compound	symmetry	case	method	remark	frequency of the lowest Γ-point optical mode (negative values denote imaginary frequencies) [1/cm]
ZrMnZn4	#216	-	HSE06 hybrid DFT	-	84.54
Fe7Ga	#225	-	DFT (PBEsol)	doubtful: the cell isn't fully relaxed	140.2
orthorhombic HCl	-	at a pressure of 1 GPa	DFT-LDA	-	92.44
ZrPd2O6	#162	-	SevenNet-l3i5 (machine-learned potential)	-	152.3
Li2HgSnSeTe3	Cm	-	DFT (PBEsol)	-	30.25
hcp Hf	-	ε_biax = -1% in the (10-10) plane	HSEsol	-	83.79
SrCaIr4Ge4	#65	ε_biax = +1.5% in the (001) plane	HSE06 hybrid DFT	-	79.25
Na3IF2	#164	-	r2SCAN meta-GGA	-	71.96